| Crystal | Case | Theory | Remark | Result |
|---|---|---|---|---|
| reaction CH<sub>3</sub>C(O)OOH + GeH(SiH<sub>3</sub>)<sub>3</sub> → CH<sub>3</sub>COOH + GeH(SiH<sub>3</sub>)<sub>2</sub>(OSiH<sub>3</sub>) in aqueous solution | non-ionized species at 1 mol·L⁻¹ in pure water, solvent not modeled explicitly | LC-ωPBE-D3(BJ)/SMD//B3LYP-D4 | checked against only a few measurements | Gibbs energy of reaction at 25 °C -408.0 kJ/mol |
| reaction Si(CH<sub>3</sub>)(OSiH<sub>3</sub>)<sub>3</sub> + HF → CH<sub>4</sub> + SiF(OSiH<sub>3</sub>)<sub>3</sub> in aqueous solution | non-ionized species at 1 mol·L⁻¹ in pure water, solvent not modeled explicitly | LC-ωPBE-D3(BJ)/SMD//B3LYP-D4 | checked against only a few measurements; the continuum hydrates HF too weakly | Gibbs energy of reaction at 25 °C -120.0 kJ/mol |
| the aqueous reaction H2O + Ge(OH)3(NHGeH3) → GeH3(NH2) + Ge(OH)4 | undissociated molecules at 1 mol/L in pure water, no explicit solvent | ωB97M-V/SMD//B3LYP-D4 | checked against only a few measurements | Gibbs energy of reaction at 25 °C -14.5 kJ/mol; electronic energy of reaction -2.9 kJ/mol |
| solution-phase reaction Si(OH)<sub>3</sub>(OSi(OH)<sub>3</sub>) + H<sub>3</sub>PO<sub>4</sub> = Si(OH)<sub>3</sub>(OP(O)(OH)<sub>2</sub>) + Si(OH)<sub>4</sub> (as written, in water) | non-ionized species at 1 mol·L⁻¹ in pure water, solvent not modeled explicitly | r2SCAN-D4/SMD//B3LYP-D4 | checked against only a few measurements | Gibbs energy of reaction at 25 °C 7.6 kJ/mol |
| reaction HBr + GaCl<sub>2</sub>(PH<sub>2</sub>)(H<sub>2</sub>O) → PH<sub>3</sub> + GaBrCl<sub>2</sub>(H<sub>2</sub>O) in aqueous solution | non-ionized species at 1 mol·L⁻¹ in pure water, solvent not modeled explicitly | PBE0-D3(BJ)/SMD//B3LYP-D4 | checked against only a few measurements | Gibbs energy of reaction at 25 °C -69.9 kJ/mol |
| reaction H<sub>2</sub>O<sub>2</sub> + Si(OH)<sub>2</sub>(GeH<sub>3</sub>)<sub>2</sub> → Si(OH)<sub>2</sub>(OOH)(GeH<sub>3</sub>) + GeH<sub>4</sub> in aqueous solution | non-ionized species at 1 mol·L⁻¹ in pure water, solvent not modeled explicitly | LC-ωPBE-D3(BJ)/SMD//B3LYP-D4 | checked against only a few measurements | Gibbs energy of reaction at 25 °C -74.7 kJ/mol |
| the aqueous reaction CH3C(O)OOH + SiH(OH)2(SiH3) → CH3COOH + SiH(OH)2(OSiH3) | undissociated molecules at 1 mol/L in pure water, no explicit solvent | ωB97M-V/C-PCM//B3LYP-D4 | checked against only a few measurements | Gibbs energy of reaction at 25 °C -552.8 kJ/mol |
| reaction H<sub>2</sub>O + SiH(OH)<sub>2</sub>(OSiH<sub>3</sub>) → SiH<sub>3</sub>(OH) + SiH(OH)<sub>3</sub> in aqueous solution | non-ionized species at 1 mol·L⁻¹ in pure water, solvent not modeled explicitly | ωB97M-V/SMD//B3LYP-D4 | checked against only a few measurements | Gibbs energy of reaction at 25 °C 4.3 kJ/mol; electronic energy of reaction 18.8 kJ/mol |
| aqueous reaction H2O + H16Si10 (SMILES [SiH2]1[SiH]2[SiH2][SiH]3[SiH2][SiH]1[SiH2][SiH]([SiH2]2)[SiH2]3) → H18OSi10 (SMILES O[SiH2][SiH]1[SiH2][SiH]2[SiH2][SiH2][SiH2][SiH]([SiH2]1)[SiH2]2) | non-ionized species at 1 mol·L⁻¹ in pure water, solvent not modeled explicitly | PBE0-D3(BJ)/SMD//B3LYP-D4 | checked against only a few measurements | Gibbs energy of reaction at 25 °C -11.1 kJ/mol |
| process HF + Ti(OH)<sub>3</sub>(NHTi(OH)<sub>3</sub>) → Ti(OH)<sub>3</sub>(NH<sub>2</sub>) + TiF(OH)<sub>3</sub> in the aqueous phase | non-ionized species at 1 mol·L⁻¹ in pure water, solvent not modeled explicitly | DLPNO-CCSD(T)/CBS//B3LYP-D4 plus ωB97M-V/SMD solvation | checked against only a few measurements; the continuum hydrates HF too weakly | Gibbs energy of reaction at 25 °C -113.6 kJ/mol |
| reaction H<sub>2</sub>O + Si(OH)(SiH<sub>3</sub>)<sub>3</sub> → Si(OH)<sub>2</sub>(SiH<sub>3</sub>)<sub>2</sub> + SiH<sub>4</sub> in aqueous solution | non-ionized species at 1 mol·L⁻¹ in pure water, solvent not modeled explicitly | ωB97M-V/C-PCM//B3LYP-D4 | checked against only a few measurements | Gibbs energy of reaction at 25 °C -104.0 kJ/mol |
| process NH<sub>3</sub> + Si(OH)<sub>3</sub>(N(SiH<sub>3</sub>)<sub>2</sub>) → Si(OH)<sub>3</sub>(NH<sub>2</sub>) + SiH<sub>3</sub>(NHSiH<sub>3</sub>) in the aqueous phase | non-ionized species at 1 mol·L⁻¹ in pure water, solvent not modeled explicitly | DLPNO-CCSD(T)/CBS//B3LYP-D4 plus ωB97M-V/SMD solvation | checked against only a few measurements | Gibbs energy of reaction at 25 °C 5.5 kJ/mol |
| the aqueous reaction HF + In(OH)2(NHInF(OH)(H2O))(H2O) → In(OH)2(NH2)(H2O) + InF2(OH)(H2O) | undissociated molecules at 1 mol/L in pure water, no explicit solvent | LC-ωPBE-D3(BJ)/SMD//B3LYP-D4 | checked against only a few measurements; the continuum hydrates HF too weakly | Gibbs energy of reaction at 25 °C -29.0 kJ/mol |
| aqueous reaction CH3COOH + Si(OH)3(OSiF(OH)2) → SiF(OH)2(OC(O)(CH3)) + Si(OH)4 | non-ionized species at 1 mol·L⁻¹ in pure water, solvent not modeled explicitly | LC-ωPBE-D3(BJ)/SMD//B3LYP-D4 | checked against only a few measurements | Gibbs energy of reaction at 25 °C 32.5 kJ/mol |
| reaction H<sub>2</sub>O + GeH(OH)(SiH<sub>3</sub>)<sub>2</sub> → GeH(OH)<sub>2</sub>(SiH<sub>3</sub>) + SiH<sub>4</sub> in aqueous solution | non-ionized species at 1 mol·L⁻¹ in pure water, solvent not modeled explicitly | ωB97M-V/C-PCM//B3LYP-D4 | checked against only a few measurements | Gibbs energy of reaction at 25 °C -34.2 kJ/mol |
| formation of Si(CH3)3(NH2) and SiF(OH)3 from Si(CH3)3(NHSi(OH)3) and HF in aqueous solution | undissociated solutes at 1 mol L⁻¹ in pure water, no explicit solvent molecules | PBE0-D3(BJ)/SMD//B3LYP-D4 | checked against only a few measurements; the continuum hydrates HF too weakly | Gibbs energy of reaction at 25 °C -65.0 kJ/mol |
| the aqueous reaction Si(CH3)(OSiH3)3 + H2O → CH4 + Si(OH)(OSiH3)3 | undissociated molecules at 1 mol/L in pure water, no explicit solvent | ωB97M-V/SMD//B3LYP-D4 | checked against only a few measurements | Gibbs energy of reaction at 25 °C -94.9 kJ/mol; electronic energy of reaction -84.5 kJ/mol |
| the aqueous reaction HCl + Si(OH)(SiH3)3 → SiCl(OH)(SiH3)2 + SiH4 | undissociated molecules at 1 mol/L in pure water, no explicit solvent | DLPNO-CCSD(T)/CBS//B3LYP-D4 plus ωB97M-V/SMD solvation | checked against only a few measurements | Gibbs energy of reaction at 25 °C -100.8 kJ/mol |
| reaction HF + GeHF(SiH<sub>3</sub>)<sub>2</sub> → GeF<sub>2</sub>(SiH<sub>3</sub>)<sub>2</sub> + H<sub>2</sub> in aqueous solution | non-ionized species at 1 mol·L⁻¹ in pure water, solvent not modeled explicitly | ωB97M-V/SMD//B3LYP-D4 | checked against only a few measurements; the continuum hydrates HF too weakly | Gibbs energy of reaction at 25 °C -42.7 kJ/mol; electronic energy of reaction -37.7 kJ/mol |
| reaction CH<sub>3</sub>C(O)OOH + GeH<sub>2</sub>(OH)(SiH<sub>3</sub>) → CH<sub>3</sub>COOH + GeH<sub>2</sub>(OH)(OSiH<sub>3</sub>) in aqueous solution | non-ionized species at 1 mol·L⁻¹ in pure water, solvent not modeled explicitly | PBE0-D3(BJ)/SMD//B3LYP-D4 | checked against only a few measurements | Gibbs energy of reaction at 25 °C -430.9 kJ/mol |
| process HF + Ti(OH)<sub>2</sub>(OOH)(NHTi(OH)<sub>3</sub>) → TiF(OH)<sub>2</sub>(OOH) + Ti(OH)<sub>3</sub>(NH<sub>2</sub>) in the aqueous phase | non-ionized species at 1 mol·L⁻¹ in pure water, solvent not modeled explicitly | LC-ωPBE-D3(BJ)/SMD//B3LYP-D4 | checked against only a few measurements; the continuum hydrates HF too weakly | Gibbs energy of reaction at 25 °C -95.6 kJ/mol |
| the aqueous reaction HF + GeHF2(GeH3) → GeHF3 + GeH4 | undissociated molecules at 1 mol/L in pure water, no explicit solvent | ωB97M-V/SMD//B3LYP-D4 | checked against only a few measurements; the continuum hydrates HF too weakly | Gibbs energy of reaction at 25 °C -27.1 kJ/mol; electronic energy of reaction -17.8 kJ/mol |
| aqueous-phase process SiF(SiH<sub>3</sub>)<sub>3</sub> + H<sub>3</sub>PO<sub>4</sub> → HF + Si(SiH<sub>3</sub>)<sub>3</sub>(OP(O)(OH)<sub>2</sub>) | non-ionized species at 1 mol·L⁻¹ in pure water, solvent not modeled explicitly | r2SCAN-D4/SMD//B3LYP-D4 | checked against only a few measurements; the continuum hydrates HF too weakly | Gibbs energy of reaction at 25 °C 36.1 kJ/mol |
| aqueous reaction Si(OCH3)3(CH2OC(O)(CH2CH2CH3)) + H2O → Si(OH)(OCH3)2(CH2OC(O)(CH2CH2CH3)) + CH3OH | non-ionized species at 1 mol·L⁻¹ in pure water, solvent not modeled explicitly | DLPNO-CCSD(T)/CBS//B3LYP-D4 plus ωB97M-V/SMD solvation | checked against only a few measurements | Gibbs energy of reaction at 25 °C -12.3 kJ/mol |